Simulation summary

When Co (P6_3/mmc, hexagonal) (in uniaxial strain normal to (11-20), lateral lattice held) is calculated with GGA-PBEsol (remark: past the first instability in PBEsol), the bond length d of the most stretched Co–Co pair at a tensile strain of 48% is 3.637 angstrom, the bond length d of the most stretched Co–Co pair at a tensile strain of 49.5% is 3.674 angstrom, the bond length d of the most stretched Co–Co pair at a tensile strain of 50.2% is 3.692 angstrom, the bond length d of the most stretched Co–Co pair at a tensile strain of 51% is 3.711 angstrom, the bond length d of the most stretched Co–Co pair at a tensile strain of 54% is 3.784 angstrom and the bond length d of the most stretched Co–Co pair at a tensile strain of 57% is 3.858 angstrom.